{"formula": "ordered Ta0.4Nb0.6", "sg": "R-3m", "xc": "DFT-PBEsol", "ρλ figure of merit for basal-plane transport [10⁻¹⁶ Ω m²]": 5.266, "ρλ along the c-axis [10⁻¹⁶ Ω m²]": 5.610, "Poisson's ratio νH in the Hill approximation": 0.375, "polycrystalline longitudinal sound velocity [km s⁻¹]": 4.656, "aggregate shear-wave velocity VS [km s⁻¹]": 2.081, "ΘD (elastic) [K]": 268.8, "observed": "Ta0.4Nb0.6 (alloy, Im-3m): Debye temperature 260 K"}
{"formula": "NiAs-type CuSn", "case": "+1.2% biaxial strain in the (0001) plane", "xc": "DFT-r2SCAN", "ρλ figure of merit for basal-plane transport [10⁻¹⁶ Ω m²]": 8.681, "ρλ along the c-axis [10⁻¹⁶ Ω m²]": 10.39, "elastic strain energy [meV/atom]": 3.066, "average in-plane stress (σxx + σyy)/2 (tensile > 0) [GPa]": 2.232}
{"formula": "Lu", "sg": "P63/mmc", "xc": "DFT (LDA)", "ρλ figure of merit for basal-plane transport [10⁻¹⁶ Ω m²]": 13.20, "ρλ along the c-axis [10⁻¹⁶ Ω m²]": 5.847}
{"formula": "Pd (palladium)", "sg": "Fm-3m", "case": "-3% biaxial strain in the (001) plane", "xc": "DFT-PBEsol", "ρλ figure of merit for basal-plane transport [10⁻¹⁶ Ω m²]": 3.846, "ρλ along the c-axis [10⁻¹⁶ Ω m²]": 4.085, "elastic strain energy [meV/atom]": 15.09, "average in-plane stress (σxx + σyy)/2 (tensile > 0) [GPa]": -5.842}
{"formula": "PtGe", "sg": "P63/mmc", "xc": "DFT-PBEsol", "ρλ figure of merit for basal-plane transport [10⁻¹⁶ Ω m²]": 7.575, "ρλ along the c-axis [10⁻¹⁶ Ω m²]": 10.54}
{"formula": "hexagonal close-packed technetium", "xc": "DFT-r2SCAN", "ρλ figure of merit for basal-plane transport [10⁻¹⁶ Ω m²]": 5.621, "ρλ along the c-axis [10⁻¹⁶ Ω m²]": 3.856}
{"formula": "CuIr", "sg": "P4/mmm", "xc": "WC", "ρλ figure of merit for basal-plane transport [10⁻¹⁶ Ω m²]": 4.050, "ρλ along the c-axis [10⁻¹⁶ Ω m²]": 5.270}
{"formula": "AlB2-type vanadium diboride", "xc": "optB86b-vdW", "ρλ figure of merit for basal-plane transport [10⁻¹⁶ Ω m²]": 7.807, "ρλ along the c-axis [10⁻¹⁶ Ω m²]": 6.272}
{"formula": "Au (gold)", "sg": "Fm-3m", "case": "+1% biaxial strain in the (001) plane", "xc": "PW91", "ρλ figure of merit for basal-plane transport [10⁻¹⁶ Ω m²]": 8.715, "ρλ along the c-axis [10⁻¹⁶ Ω m²]": 8.826, "average in-plane stress (σxx + σyy)/2 (tensile > 0) [GPa]": -0.037}
{"formula": "CuRu", "sg": "P-6m2", "xc": "DFT-PBEsol", "ρλ figure of merit for basal-plane transport [10⁻¹⁶ Ω m²]": 4.171, "ρλ along the c-axis [10⁻¹⁶ Ω m²]": 5.776}
{"formula": "NiSi2", "sg": "Fm-3m", "case": "-1.5% uniaxial strain along [001]", "xc": "DFT-PBEsol", "ρλ figure of merit for basal-plane transport [10⁻¹⁶ Ω m²]": 12.60, "ρλ along the c-axis [10⁻¹⁶ Ω m²]": 13.90, "elastic strain energy [meV/atom]": 0.704, "σ_uniaxial (tensile > 0) [GPa]": -1.092}
{"formula": "ordered Zr0.5Hf0.5C", "sg": "P-6m2", "xc": "DFT-r2SCAN", "ρλ figure of merit for basal-plane transport [10⁻¹⁶ Ω m²]": 28.60, "ρλ along the c-axis [10⁻¹⁶ Ω m²]": 16.57}
{"formula": "purple plague (gold dialuminide)", "sg": "Fm-3m", "case": "-1% biaxial strain in the (001) plane", "xc": "DFT-PBEsol", "ρλ figure of merit for basal-plane transport [10⁻¹⁶ Ω m²]": 10.17, "ρλ along the c-axis [10⁻¹⁶ Ω m²]": 9.547, "elastic strain energy [meV/atom]": 1.261, "average in-plane stress (σxx + σyy)/2 (tensile > 0) [GPa]": -1.147}
{"formula": "fcc metallic silver", "case": "+0.75% biaxial strain in the (001) plane", "xc": "DFT (LDA)", "ρλ figure of merit for basal-plane transport [10⁻¹⁶ Ω m²]": 8.211, "ρλ along the c-axis [10⁻¹⁶ Ω m²]": 8.226, "elastic strain energy [meV/atom]": 0.256, "average in-plane stress (σxx + σyy)/2 (tensile > 0) [GPa]": 0.424}
{"formula": "C3NbTaTi", "sg": "I4mm", "xc": "DFT-PBEsol", "ρλ figure of merit for basal-plane transport [10⁻¹⁶ Ω m²]": 8.870, "ρλ along the c-axis [10⁻¹⁶ Ω m²]": 8.515, "Poisson's ratio νH in the Hill approximation": 0.214, "polycrystalline longitudinal sound velocity [km s⁻¹]": 8.069, "aggregate shear-wave velocity VS [km s⁻¹]": 4.867, "ΘD (elastic) [K]": 728.0}
{"formula": "kotulskite (palladium monotelluride)", "sg": "P6_3/mmc", "case": "-3.6% uniaxial strain along [0001], other dimensions held", "xc": "DFT-r2SCAN", "ρλ figure of merit for basal-plane transport [10⁻¹⁶ Ω m²]": 11.43, "ρλ along the c-axis [10⁻¹⁶ Ω m²]": 6.689, "elastic strain energy [meV/atom]": 14.35, "σ_uniaxial (tensile > 0) [GPa]": -6.217}